Calculated properties

When the (211) Li2CdSiTe4 surface (I-4) is calculated with r²SCAN, the surface energy σ is 0.36 J/m^2.

When LaNiBi (F-43m) (temperature: 300) is calculated with r²SCAN, the r2SCAN-BTE phonon thermal conductivity at 300 K, maximised over all directions is 3.40 W/(m K), the mean κ_lat at 300 K with no phonon–isotope scattering (r2SCAN phonon BTE) is 3.42 W/(m K), the Γ_4ph/Γ_total of heat-carrying phonons at 300 K (r2SCAN, BTE) is 21.6 %, the κ-weighted median phonon MFP (r2SCAN, BTE, 300 K) is 11.6 nm, the κ_ph,a (300 K, r2SCAN BTE) is 3.40 W/(m K) and the lattice thermal conductivity along the b axis at 300 K (BTE, r2SCAN) is 3.40 W/(m K).

We ran r²SCAN on SrAl2O(BO3)2 (P-6) and found that its static dielectric constant ε_0 is 5.3.

We ran HSE06 on BaGeAs2O6 (R-3) and found that its net magnetization is 0.00 μ_B/atom.

When MgZn4O5 (P3m1) is calculated with phonons at Γ and the response to a field (r²SCAN), the ε_s (AMSET input) is 8.3 and the ħω_po is 72 meV.

We ran PBE0 on BaSr7Ga4Nb4O24 (P-4) and found that its theoretical band gap is 5.76 eV.

When CdZnSb4 (P212121) is calculated with r²SCAN+rVV10, the average volume per atom is 32.9 Å3/atom.

When CoNi3Be5 (P3m1) is calculated with r²SCAN, the plasma energy ħω_p (r2SCAN) is 5.00 eV, the r2SCAN resistivity of a square wire of width 8 nm at 300 K is 15.3 μΩ cm, the phonon-limited resistivity at 77 K from the Ziman formula (r2SCAN) is 0.73 μΩ cm, the Drude relaxation time at 300 K (r2SCAN) is 23.7 fs, the relative temperature coefficient of the electron-phonon resistivity, d(ln ρ)/dT, at 300 K is 0.434 % per K and the ρ_max/ρ_min over crystal directions in r2SCAN is 2.88.

When PbTe (rock salt, Fm-3m) is measured, the band gap is 0.31 eV (300 K). We ran HSE06 on lead telluride (P63/mmc) and found that its theoretical band gap is 0.80 eV.

We ran Boltzmann equation in r²SCAN on GaAl3As4 (R3m) and found that its proportion of κ_L due to wave-like phonon tunnelling at 300 K (Boltzmann equation, r2SCAN) is 0.43 %, its max-to-min anisotropy ratio of the phonon thermal conductivity at 300 K from r²SCAN BTE calculations is 1.56, its lattice contribution to the thermal conductivity along the least conducting axis at 300 K, calculated by solving the BTE with the r²SCAN functional is 34.23 W/(m K), its mean relative phonon linewidth at 300 K (BTE, r2SCAN) is 0.30 % and its isotropic average of the lattice thermal conductivity at 300 K at the r2SCAN level is 46.9 W/(m K).

When Nb2ReO3 (P4/mmm) is calculated with r²SCAN, the modulus of rigidity is 144 GPa and the tensile modulus is 368 GPa.

When the (110) MnTiO4 surface (Cmmm) is calculated with r²SCAN+U, the surface energy σ is 1.26 J/m^2.